{"formula": "Ti2V3Al3", "sg": "Pmmm", "xc": "r2SCAN", "electrons per atom (filled shells, Ti 3d)": 3.0, "band centre from the Fermi level (filled shells, Ti 3d) [eV]": -1.60, "electrons per atom (filled shells, V 3d)": 3.9, "band centre from the Fermi level (filled shells, V 3d) [eV]": -1.49, "electrons per atom (filled shells, Al 3p)": 2.5, "band centre from the Fermi level (filled shells, Al 3p) [eV]": -3.09}
{"formula": "C1 Co1 Si1 Th1", "sg": "P4/nmm", "xc": "r2SCAN", "interband ε2 (0.5 eV)": 9.9, "interband ε2 (0.75 eV)": 16, "interband ε2 (1 eV)": 14, "interband ε2 (1.25 eV)": 15, "interband ε2 (1.5 eV)": 14, "interband ε2 (2 eV)": 12}
{"formula": "C14H12CdN8S2", "sg": "C2/c", "xc": "r²SCAN+rVV10", "energy above hull [meV/atom]": 236, "cohesive energy [eV/atom]": 4.90, "density [g/cm³]": 1.89}
{"formula": "Sr2CoO3Cl", "sg": "P21/m", "xc": "r²SCAN+U", "distance to the next valence band of its spin [eV]": 0.01}
{"formula": "Cd1 Hg1 Mg2 Se4", "sg": "I-42m", "xc": "r²SCAN+rVV10", "field gradient Vzz (Se) [×10²¹ V/m²]": 10.6, "field gradient's asymmetry (Se)": 0.82}
{"formula": "Na3 Pu3 S8 Ta1", "sg": "R-3m", "xc": "HSE06", "calculated band gap [eV]": 0.30}
{"formula": "Ba1 Cl2 Cs2 I2", "sg": "I4/mmm", "xc": "r²SCAN+rVV10 shifted to the HSE06 gap", "onset of direct absorption at 1 per μm [eV]": 5.03, "calculated onset above band gap [eV]": 0.04, "onset of direct absorption at 10 per μm [eV]": 5.57, "direct absorption at 589 nm [per μm]": 0.00, "efficiency of an ideal solar cell 0.5 μm thick by direct absorption [%]": 0.0}
{"formula": "MgNb2V2O8", "sg": "C2", "xc": "r²SCAN+U", "electron density of states mass [m_e]": 11, "effective density of conduction states at 300 K [per cm³]": 9.2e+20, "distance to the next conduction band of its spin [eV]": 0.02, "hole mass [m_e]": 10, "hole density of states mass [m_e]": 15, "effective density of valence states at 300 K [per cm³]": 1.4e+21}
{"formula": "Cr1 Fe1 Ti1", "sg": "Amm2", "xc": "r2SCAN", "energy of formation [eV/atom]": 0.00}
{"formula": "Ag2 Pd5 Sb1", "sg": "I4/mmm", "xc": "r2SCAN", "shear modulus [GPa]": 40.5, "Young's modulus [GPa]": 111, "Poisson ratio": 0.38, "density [g/cm³]": 11.2, "hydrostatic bulk modulus [GPa]": 149, "universal anisotropy index": 1.2}
{"formula": "Cd1 Cl6 Rb1 Y1", "sg": "P-31c", "xc": "r²SCAN+rVV10", "distance to the next valence band [eV]": 0.00}
{"formula": "Br6 In1 Ti1 V1", "sg": "C2", "xc": "r²SCAN+U+rVV10", "other spins edge below the valence band top [eV]": 0.31, "other spins edge above the conduction band bottom [eV]": 0.72}
{"formula": "Br1 Ca1 Cl2 Li1", "sg": "P2_1/m", "xc": "r²SCAN+rVV10", "electron mass (at 2° from [101]) [m_e]": 1.4, "electron mass (along b) [m_e]": 1.5, "electron mass (at 2° from [10−1]) [m_e]": 2.2}
{"formula": "Ca2 Cr2 Cs1 H11", "sg": "I4/mmm", "xc": "r2SCAN", "volume [Å³/atom]": 12.6}
{"formula": "Ni1 Se2 Zr6", "sg": "P-62m", "xc": "r2SCAN", "states at the Fermi level per eV per atom of its element (Zr 4d)": 0.60, "states at the Fermi level per eV per atom of its element (Ni 3d)": 0.44, "states at the Fermi level per eV per atom of its element (Se 4p)": 0.043}
{"formula": "Mg2Ni(SeO3)2Cl2", "sg": "C2/m", "xc": "HSE06", "calculated band gap [eV]": 4.38}